Computed values

an Ag2CuSnTe4(1 0 0) slab (I-42m, no. 121) (12.2 Å slab) was studied in HISS (remark: doubtful: it includes the strain energy of another functional's geometry), where its surface energy per unit area equals 0.45 J m-2. Ge substituting for Al (site 1 of 4) in Ga4Al4N7P (Pm) (1 in 8) was studied in HSE, where its calculated energy separation between the highest filled and lowest empty states equals 0.000 eV. BaNbP2O8 (P-3m1, no. 164) was studied in r²SCAN, where its lattice parameter a equals 5.250 Å and its c-axis length equals 7.425 Å. Within r²SCAN, a (0001) slab of Pt2Au (~14 Å thick ({111} of the parent cubic lattice), outermost Pt replaced by Ni) (remark: doubtful: the cell isn't fully relaxed) is found to have a total magnetic moment per atom of 0.31 μB/atom. A neutral Ti-on-Zn antisite in B2 TiZn (Pm-3m) (32-atom cell) was studied in HSE (remark: doubtful: the moment doesn't fit the electron count, so bands are partly filled on this k-mesh), where its calculated energy separation between the highest filled and lowest empty states equals 0.000 eV, its net spin magnetic moment per cell equals 1.25 μ_B and its highest spin moment of any atom equals 1.507 μ_B. Within GGA-PBEsol, a (101) slab of Ca2ScPd3 (with a thickness of about 10 Å, orientation given in the ordered crystal's own axes) is found to have a work function of 3.33 eV. The (11-20) surface of CoCu2Al4 (R-3m) (4.1 Å film) was studied in r²SCAN (remark: doubtful), where its electronic density of states near the Fermi level (within about 0.2 eV) equals 0.411 states/eV per atom. A neutral Ge vacancy (next to 6 Hf and 3 Mo) in HfMoGe (P31m) (27-atom cell) was studied in r²SCAN, where its electronic density of states near the Fermi level (within about 0.4 eV) equals 0.740 states/eV per atom. Within r²SCAN, Ir2Pt2Ni (C2/m, no. 12) is found to have a total magnetic moment per atom of 0.19 μB/atom. The (010) surface of Zr4Co (Ibam) (12.6 Å film) was studied in r²SCAN, where its electronic density of states near the Fermi level (within about 0.2 eV) equals 1.111 states/eV per atom. The (110) surface of Mg2Sc3Ni2 (Cmmm) (10.8 Å film) was studied in vdW-DF-cx (remark: doubtful: it includes the strain energy of another functional's geometry), where its surface energy per unit area equals 1.70 J m-2. Ni substituting for Ir in IrAg2CuAl4 (P3m1) (1 in 4) was studied in r2SCAN+rVV10, where its energy of substitution equals 0.80 eV.